First-principles data

TaNbPt2S6Se2 in Cm by r2SCAN+D3(BJ) -> energy of formation -0.75 eV per atom
AlMo₂C MAX phase in P6₃/mmc, No. 194 by r²SCAN -> density 7.264 g/cm³, mean distance to the nearest neighbour 2.279 Å, lattice constant a 3.006 Å, lattice constant c 13.48 Å, mean distance from the Mo site to its 3 nearest neighbours 2.114 Å
ordered Cs₀.₅Rb₀.₅AuTeSe₂ in C2, No. 5 by PBEsol -> volume 31.0 Å³ per atom
NbAlPb₂O₆ in P4/mmm, No. 123 by PBEsol -> bulk modulus 186 GPa
TiMn₂Mg₂ in I4/mmm, No. 139 by WC (remark: doubtful) -> net moment 0.96 μB per atom
Ag₃LiNa₂C₆ in R32, No. 155, under uniaxial strain of +1.5% in the [112̄0] direction by PBEsol+D3 -> energy relative to the unstrained cell 0.124 meV/atom, uniaxial stress, positive in tension 0.189 GPa
Fe₃Co₂ in C2/m, No. 12, +2.4% biaxial strain in (001), no Poisson relaxation by r²SCAN -> net moment 2.43 μB per atom
rock-salt MgSe in Fm3̄m, No. 225 by HSE06+D3 -> volume 19.9 Å³ per atom
Cs3TlF4 in R3m, -1% biaxial strain in the (0001) plane by PET-MAD-S 1.6 (machine-learned potential) -> lowest optical phonon at the zone centre (negative if imaginary) 29.03 cm⁻¹
GaAlB2Sb4 in Pmm2 by HSE06 -> calculated band gap 0.53 eV
Ru₂HfGe in Fm3̄m, No. 225 by rev-vdW-DF2 -> density of states within about 0.2 eV of the Fermi level 0.106 states/eV per atom
La₂BaO₄ in Cmcm, No. 63 by GW (G0W0@r2SCAN) -> calculated band gap 4.02 eV
TiVB₂ in Amm2, No. 38, at 10 GPa by r²SCAN -> lowest optical phonon at the zone centre (negative if imaginary) 320.5 cm⁻¹
CsRbCa2As2 in P4mm by PBEsol -> elastic constant C13 15.13 GPa, elastic constant C33 35.46 GPa, elastic constant C44 6.20 GPa, Poisson's ratio (Hill average) 0.287, longitudinal speed of sound in a polycrystal 3.231 km/s, transverse speed of sound in a polycrystal 1.764 km/s
ordered CaAuAs₀.₂₅P₀.₇₅ in Imm2, No. 44 by PBEsol -> shear modulus (Hill average) 39.01 GPa, Young's modulus (Hill average) 99.95 GPa, highest zone-centre vibration of the computed cell 319.3 cm⁻¹, energy of mixing from CaAuAs and CaAuP in the P63mc structure 2.489 meV/atom, Poisson's ratio (Hill average) 0.281, longitudinal speed of sound in a polycrystal 4.138 km/s
Cu₂Mg₂Ca₃As₄ in P3̄m1, No. 164 by PET-OMat-S+D3(BJ) (machine-learned potential) -> lowest optical phonon at the zone centre (negative if imaginary) 65.10 cm⁻¹
ZnMnV in I4mm, No. 107 by r²SCAN -> energy of formation 0.04 eV per atom
InTlSe₂O₆F₂ in Pm, No. 6 by r2SCAN+D3(BJ)-ATM -> energy of formation -1.32 eV per atom
scheelite-type SrMoO4 in I41/a by PET-OMAD-S (machine-learned potential) -> bulk modulus 69 GPa [measured: bulk modulus = 69.86 GPa (298 K, adiabatic, Hill average from single-crystal elastic constants, ultrasonic pulse)]
Nb₂TaHfC₄ in Cmmm, No. 65 by PBEsol -> resistivity at 300 K 20.1 μΩ cm
Sr₄SbCl₅ in Immm, No. 71 by PBEsol -> energy of formation -2.16 eV per atom
PbBrI in P21/m, -1% biaxial strain in the (100) plane by r2SCAN+rVV10 -> lowest optical phonon at the zone centre (negative if imaginary) 19.75 cm⁻¹
PdPt₅Ge₂Si in Amm2, No. 38 by OFR2 -> density of states within about 0.2 eV of the Fermi level 0.223 states/eV per atom
ordered Cs₀.₅K₀.₅CdAs in P4mm, No. 99 by r²SCAN -> calculated band gap 0.58 eV
ordered Rb₀.₅K₀.₅LiSe in P4mm, No. 99, (110) plane strained biaxially by +1.5% by r2SCAN+D3(BJ) -> static permittivity 8.0
AgAuSn2 in P4/mmm, on the lattice of AgInSn2 by r²SCAN (remark: without LO-TO splitting) -> top optical phonon 73 cm⁻¹
NaF₂ in C2/m, No. 12 by r2SCAN-L -> volume 12.3 Å³ per atom
CuPt₃Ca₂ in R3̄m, No. 166 by vdW-DF3-opt2 -> volume 17.9 Å³ per atom
HgCdMgSe₃ in Cm, No. 8 by LDA -> calculated smallest direct gap 0.444 eV
Sb₂Se₃ in P3̄m1, No. 164 by B3LYP -> calculated band gap 1.10 eV [measured: Sb2Se3 (orthorhombic, Pnma): band gap = 1.2 eV]
ordered TaTiGe₀.₅Si₀.₅ in P4mm, No. 99 by HSE06 -> density of states within about 0.2 eV of the Fermi level 0.412 states/eV per atom
ordered Ba₂.₅Sr₀.₅Zn in I4/mmm, No. 139 by r2SCAN+SOC -> energy of formation -0.09 eV per atom